DFT results

Within PET-MAD-S 1.6 (machine-learned potential), Rb2TeBr3ClI2 in Cm is found to have a transverse speed of sound in a polycrystal of 1.049 km/s and an elastic Debye temperature of 103.9 K.

Within LDA, a neutral vacancy on the In sublattice (V_In) (site 2 of 5) in ordered In0.875Ga0.125P0.75Sb0.25 in Cm (32 atoms per supercell) is found to have a computed gap between filled and empty levels of 0.000 eV.

The (100) surface of Sc5SeS5 in C2/m (slab thickness = 10.9 Å) was studied in PBEsol, where its surface energy equals 1.60 J/m².

An In atom occupying a Ge lattice site (In_Ge) (site 1 of 3) in Ca2Ir3NiGe4 in C222 (1/12 substitution) was studied in HSE06, where its density of states within about 0.4 eV of the Fermi level equals 0.430 states/eV per atom.

The (001) surface of CaLaSe2 in I41/amd (slab thickness = 17.8 Å) was studied in PET-OMAD-S (machine-learned potential), where its surface energy equals 0.43 J/m².

The (010) surface of BaCuBiSe3 in P21/m (slab thickness = 10.4 Å) was studied in PBEsol, where its ionization potential equals 4.23 eV.

The (11-20) surface of ordered In0.5Al1.5NP in P3m1 (slab thickness = 5.3 Å) was studied in PBEsol, where its electron affinity equals 4.28 eV.

S substituting for O (site 2 of 2) in Ta2VO6 in P42/mnm (1 in 24) was studied in HSE06 (remark: not the ground state), where its lattice constant a equals 4.825 Å, its lattice constant c equals 9.211 Å, its mean distance from the doped site to its 3 nearest neighbours equals 2.317 Å and its change in volume per atom equals 2.845 %.

The (100) surface of CeRu2P2 in I4/mmm (slab thickness = 6.0 Å) was studied in PBEsol (remark: doubtful: the cell's symmetry or starting geometry may have kept it from a lower structure), where its density of states within about 0.2 eV of the Fermi level equals 1.445 states/eV per atom.

Hf substituting for Ta (site 1 of 2) in Ta4SnC2As in P-6m2 (1 in 16) was studied in r2SCAN, where its lattice constant a equals 3.304 Å, its lattice constant c equals 12.72 Å, its mean distance from the doped site to its 3 nearest neighbours equals 2.270 Å and its change in volume per atom equals 0.567 %.

A neutral vacancy on the Mg sublattice (v_Mg) (site 2 of 3) in CaMg6VO8 in P4/mmm (32 atoms per supercell) was studied in r2SCAN, where its net spin moment of the cell equals 4 μB and its largest spin moment on one atom equals 1.604 μB.

Within r²SCAN+rVV10, a Sb atom occupying a Te lattice site (Sb_Te) (next to 4 Cd) in PbCd3Se2Te2 in Cm (1/8 substitution) is found to have a substitution energy of 1.56 eV.

Within HSE12, Cd substituting for Al in ZrRuAl in P31m (1 in 9) is found to have a density of states within about 0.4 eV of the Fermi level of 0.500 states/eV per atom.

Zr4NiCu in I422 was studied in PBEsol, where its formation energy equals -0.24 eV per atom.

Within PET-OMAD-S (machine-learned potential), Ti4SiC2S in P-6m2 is found to have a formation energy of -1.14 eV per atom.

Within r2SCAN, a neutral N interstitial (N_i) in Au12CuIn3 in Amm2 (32 atoms per supercell) is found to have a largest shift of a host atom of 0.390 Å.

The (010) surface of BaScAuS3 in P21/m (slab thickness = 3.9 Å) was studied in LDA, where its electron affinity equals 2.94 eV.

A neutral vacancy on the Ru sublattice (V_Ru) (next to 6 Ru, 1 Sb and 7 Ti) in Ti5Ru6Sb in Immm (24-atom cell, chemical potentials of the pure elements) was studied in MACE-MPA-0 (machine-learned potential), where its formation energy equals 2.18 eV.

A Cl atom occupying a S lattice site (Cl_S) in ordered Rb2S0.5Se0.5 in P4/mmm (with 25% chlorine) was studied in HSE06, where its computed widest gap near the Fermi level equals 2.353 eV and its computed gap between filled and empty levels equals 0.000 eV.

Within SCAN+rVV10, a Sb atom occupying a Nb lattice site (Sb_Nb) (site 1 of 2) in ZrNb2VN4 in Pmm2 (with 12.5% antimony) is found to have a density of states within about 0.4 eV of the Fermi level of 0.347 states/eV per atom.

The (010) surface of ordered MgS0.2Se0.8 in Immm (slab thickness = 8.1 Å) was studied in rVV10, where its ionization potential equals 5.33 eV.

Within HSE06, a neutral In vacancy in NbPt6In in P4/mmm (32-atom cell) is found to have a density of states within about 0.4 eV of the Fermi level of 0.379 states/eV per atom.

The (111) surface of Rb2PdF6 in Fm-3m (4.9 Å film) was studied in PBEsol, where its surface energy equals 0.10 J/m².

Within rev-vdW-DF2+U+SOC, the (101) surface of GdFe2B2 in I4/mmm (slab thickness = 13.4 Å) (remark: doubtful: it includes the strain energy of another functional's geometry) is found to have a surface energy of 2.72 J/m².